Task: estimate the r2SCAN+U result for a (0 2 3) slab of orthorhombic FeTi₂O₅ (No. 63) (outermost layer O, subsurface O, O and O).
Answer: outer atoms move out from slab middle (O) -0.01 Å

Q: What does r²SCAN give for a (10-10) slab of hexagonal PrCuIn (No. 189) (outermost layer Pr, subsurface Cu)?
A: The outer atoms move out from slab middle (Pr) is -0.18 Å.

Q: What does r²SCAN give for a (10-10) slab of hexagonal Zr₆MnTe₂ (No. 189) (outermost layer Zr, subsurface Te)?
A: The outer atoms move out from slab middle (Zr) is -0.37 Å.

Q: What does r2SCAN+rVV10 give for a (1 0 0) slab of monoclinic Bi(TeO₃)I (No. 14) (outermost layer I, subsurface Te)?
A: The outer atoms move out from slab middle (I) is 0.02 Å.

Q: What does r²SCAN give for a (0 0 1) slab of perovskite CuSeO₃ (No. 62) (outermost layer O, subsurface 2 O)?
A: The outer atoms move out from slab middle (O) is -1.00 Å.

Task: estimate the r²SCAN result for a (1 1 0) slab of tetragonal Mg₂Ir₅AlB₂ (No. 127) (outermost layer a half-occupied layer of Al, subsurface MgIr₂).
Answer: outer atoms move out from slab middle (Al) -0.22 Å

Q: What does r2SCAN+rVV10 give for a (1 1 6) slab of tetragonal BaPt₂P (No. 141) (outermost layer a half-occupied layer of Pt, subsurface BaPtP)?
A: The outer atoms move out from slab middle (Pt) is -0.18 Å.

Task: estimate the r²SCAN result for a (0001) slab of trigonal ScZr₂N₃ (No. 164) (outermost layer a half-occupied layer of Sc, subsurface N).
Answer: outer atoms move out from slab middle (Sc) -0.24 Å

Task: estimate the r2SCAN+rVV10 result for a (0 1 0) slab of orthorhombic CsSCN (No. 62) (outermost layer CsSCN, subsurface CsSCN).
Answer: outer atoms move out from slab middle (Cs) -0.03 Å, outer atoms move out from slab middle (C) 0.04 Å, outer atoms move out from slab middle (N) 0.08 Å and outer atoms move out from slab middle (S) -0.04 Å

Q: What does r2SCAN+U give for the (110) surface of Zn2MnTa2O8 (C2/c) (ending in Zn (out of ZnO) over O, O (out of ZnO) and Mn)?
A: The outer atoms move out from slab middle (Zn) is -0.51 Å.

Q: What does r²SCAN give for the (101) surface of Ba2Si (Pnma) (ending in BaSi over Ba)?
A: The outer atoms move out from slab middle (Ba) is 0.27 Å and the outer atoms move out from slab middle (Si) is -0.40 Å.

Task: estimate the r²SCAN result for a (01-12) slab of trigonal ordered Ba₀.₅Sr₀.₅GaSi (No. 164) (outermost layer Ga, subsurface Si).
Answer: outer atoms move out from slab middle (Ga) -0.09 Å

Task: estimate the r²SCAN result for a (0 0 1) slab of monoclinic La₂AgSn₂ (No. 12) (outermost layer Sn, subsurface Ag).
Answer: outer atoms move out from slab middle (Sn) -0.27 Å

Q: What does r²SCAN give for a (10-11) slab of rhombohedral Ca₃Ni₇B₂ (No. 166) (outermost layer a half-occupied layer of Ca, subsurface Ni, Ca and B)?
A: The outer atoms move out from slab middle (Ca) is -0.04 Å.

Q: What does r2SCAN+rVV10 give for a (11-20) slab of trigonal ordered ZnTe₀.₅Se₀.₅ (No. 156) (outermost layer Zn₂TeSe, subsurface Zn₂TeSe)?
A: The outer atoms move out from slab middle (Te) is 0.39 Å and the outer atoms move out from slab middle (Se) is -0.12 Å.

Q: What does r²SCAN give for a (0 1 1) slab of kotoite-type Cd₃(BO₃)₂ (outermost layer O, subsurface CdO)?
A: The outer atoms move out from slab middle (O) is -0.19 Å.

Task: estimate the r2SCAN+U result for a (1 0 3) slab of tetragonal Gd₂NiO₄ (No. 139) (outermost layer a half-occupied layer of O, subsurface O and Gd).
Answer: outer atoms move out from slab middle (O) 0.07 Å

Task: estimate the r²SCAN result for a (0 0 1) slab of monoclinic Ti₅TaC₄ (No. 12) (outermost layer a half-occupied layer of Ti, subsurface Ti and C).
Answer: outer atoms move out from slab middle (Ti) -0.24 Å

Task: estimate the r²SCAN result for a (1 0 1) slab of tetragonal ZrCr₂ (No. 141) (outermost layer a half-occupied layer of Cr, subsurface Zr).
Answer: outer atoms move out from slab middle (Cr) -0.01 Å

Q: What does r²SCAN give for the (011) surface of KDy(SO4)2·H2O (P21/c) (ending in H over 2 O (out of O2H), half a plane of K2O2H2, H (out of O2H) and O)?
A: The outer atoms move out from slab middle (H) is -0.72 Å.

Q: What does r²SCAN give for a (1 0 2) slab of tetragonal B₂CS (No. 122) (outermost layer B, subsurface B₂C₂S₂)?
A: The outer atoms move out from slab middle (B) is -0.33 Å.

Task: estimate the r²SCAN result for a (1 0 0) slab of orthorhombic TmNiC₂ (No. 38) (outermost layer a half-occupied layer of Tm, subsurface NiC₂).
Answer: outer atoms move out from slab middle (Tm) -0.23 Å

Q: What does r²SCAN give for a (1 1 0) slab of cubic Fe₃Al (No. 225) (outermost layer Fe₃Al, subsurface Fe₃Al)?
A: The outer atoms move out from slab middle (Al) is 0.05 Å.

Q: What does r2SCAN+U give for a (0 1 0) slab of monoclinic ZnCoP₂O₇ (No. 14) (outermost layer Zn, subsurface Co)?
A: The outer atoms move out from slab middle (Zn) is -0.43 Å.